Simulation summary

According to SevenNet-0 (machine-learned potential), C substituting for As in GaInAsSb (R3m) (1 in 7) has a substitution energy of 3.06 eV. According to GGA-PBEsol, an aluminum-for-iron substitution (Al(Fe)) (site 2 of 2) in rhombohedral Fe₂S₃O₁₂ (No. 148) (1 in 4) (remark: doubtful) has a substitution energy of -5.09 eV. According to PET-OMAD-S (machine-learned potential), a phosphorus-for-germanium substitution (P(Ge)) (next to 3 Ge and 1 Si) in orthorhombic SiGe (No. 44) (under -1% of biaxial strain in the (001) plane ({10-10} on the underlying hexagonal axes), 1 in 16) has a substitution energy of 0.25 eV. At the r²SCAN level, a tin-for-gallium substitution (Sn(Ga)) in monoclinic GaAl₃P₂As₂ (No. 6) (1 in 4) (remark: doubtful) shows a substitution energy of 1.65 eV. According to PET-OMat-S (machine-learned potential), a selenium-for-bromine substitution (Se(Br)) in a sheet of MoAsBr (1 in 12) has a substitution energy of -0.56 eV. At the SevenNet-l3i5 (machine-learned potential) level, Fe substituting for Ni (site 2 of 2) in Co2Ni3Si10 (C2/m) (1 in 6) shows a substitution energy of -0.51 eV. At the GGA-PBE level, a platinum-for-gold substitution (Pt(Au)) in rhombohedral AuGaAl (No. 166) (1 in 8) (remark: doubtful: it includes the strain energy of another functional's geometry) shows a substitution energy of -1.20 eV. According to GGA-PBE, a phosphorus-for-selenium substitution (P(Se)) in rhombohedral Cd₂SSe (No. 160) (1 in 7) has a substitution energy of 2.12 eV. At the r²SCAN level, a copper-for-nickel substitution (Cu(Ni)) in rhombohedral NiO (No. 166) (1 in 14) shows a substitution energy of 1.44 eV. According to GGA-PBEsol, Be substituting for Al (site 2 of 3) in Ga4Al3As7 (Cm) (1 in 6) (remark: doubtful: it includes the strain energy of another functional's geometry) has a substitution energy of 1.05 eV. At the GGA-PBEsol level, an indium-for-silicon substitution (In(Si)) in Zn₂SiO₄-II (1 in 4) shows a substitution energy of 6.85 eV. According to r²SCAN, a zinc-for-gallium substitution (Zn(Ga)) (site 1 of 2) in orthorhombic InGaAs₂ (No. 38) (1 in 8) (remark: doubtful: it includes the strain energy of another functional's geometry) has a substitution energy of 0.73 eV. At the GGA-PBEsol level, a nitrogen-for-oxygen substitution (N(O)) (site 4 of 4) in trigonal MgZn₃O₄ (No. 156) (1 in 16) shows a substitution energy of 4.73 eV. According to PET-MAD-S 1.6 (machine-learned potential), a bismuth-for-mercury substitution (Bi(Hg)) in trigonal CdHgZnTe₃ (No. 156) (under -2.4% of biaxial strain in the (0001) plane (on the ordered crystal's own axes), 1 in 4) has a substitution energy of 0.83 eV. According to GGA-PBE, an iron-for-platinum substitution (Fe(Pt)) in cubic BaPtSi (No. 198) (1 in 8) has a substitution energy of 2.83 eV. At the AM05 level, Pt substituting for Ni in CoNiSi4 (P4/mmm) (1 in 4) (remark: doubtful: it includes the strain energy of another functional's geometry) shows a substitution energy of 0.41 eV.